At the r²SCAN+SOC level, AuIn2Sn2Sb (space group R-3m) (remark: doubtful: it includes the strain energy of another functional's geometry) shows a formation energy of 0.0 eV/atom. At the BEEF-vdW level, rhombohedral Pb2ZrSnO6 (space group R3) shows an average volume per atom of 15 Å³/atom. According to SOGGA11, D022 NbPd3 has a density of states within about 0.4 eV of the Fermi energy of 0.523 states/eV per atom. According to WC, tetragonal MgSc2Sn2 (space group P4/mbm) has an average volume per atom of 23 Å³/atom. According to PBEsol, monoclinic MgHg3STe3 (space group Pm) has an average distance d_avg from Hg to the 4 nearest atoms of 2.757 Å. According to optB88-vdW, tetragonal NbRu (space group P4/mmm) has a density of states within about 0.4 eV of the Fermi energy of 1.161 states/eV per atom. According to LDA, trigonal HfTi2Te6 (space group P-31m) (remark: doubtful: it includes the strain energy of another functional's geometry) has a formation energy of -0.7 eV/atom. At the r2SCAN level, neutral Al on the Mo site (AlMo) in hexagonal Mo2AlN (space group P63/mmc) (32 atoms/cell) shows a density of states within about 0.4 eV of the Fermi energy of 0.544 states/eV per atom. According to r2SCAN, the (10-11) face of rhombohedral Ti2V2W3 (space group R-3m) (7.5-Å-thick slab) has a density of states within about 0.2 eV of the Fermi energy of 0.776 states/eV per atom, a spin polarisation in the vicinity of the Fermi level of -11.26 % and a maximum atom-resolved spin moment of 2.044 μ_B. At the LDA level, Sc substituting for Cu in CuC2N3 (space group Cmcm) (25% Sc) shows a calculated largest eigenvalue gap in the neighborhood of the Fermi level of 0.958 eV and a calculated gap between the highest occupied and lowest unoccupied levels of 0.000 eV. According to PBEsol, substitutional Nb on the Ti site (NbTi) in triclinic Tl3TiOF5 (space group P1) (1 in every 4 substituted) has a substitution energy of 2.3 eV. At the r2SCAN level, a neutral missing La atom (VLa) in tetragonal La2MnRh4Ge3 (space group P-4m2) (30 atoms/cell) (remark: not the ground state) shows a density of states within about 0.4 eV of the Fermi energy of 0.529 states/eV per atom, a spin polarisation in the vicinity of the Fermi level of -6.71 %, a total spin magnetic moment of the cell of 12.37 μ_B and a maximum atom-resolved spin moment of 4.035 μ_B. At the HSE06 level, the (1 0 0) face of monoclinic Mg4CuIn (space group C2/c) (7.6-Å-thick slab) shows a calculated VBM–CBM gap of 0.0 eV. According to HSE06, the (11-20) face of trigonal Co2NiCu (space group P3m1) (7.4-Å-thick slab) has a density of states within about 0.2 eV of the Fermi energy of 0.187 states/eV per atom and a maximum atom-resolved spin moment of 2.205 μ_B. According to optPBE-vdW, substitutional Ge on the As site (GeAs) in tetragonal La5In2As (space group I4/mcm) (1 in every 4 substituted) (remark: doubtful: it includes the strain energy of another functional's geometry) has a substitution energy of 0.9 eV. At the GW (G0W0 from r²SCAN) level, the (0 1 0) face of monoclinic Ga2Si2O7 (space group P21/c) (4.7-Å-thick slab) shows a calculated minimum vertical band gap of 6.152 eV.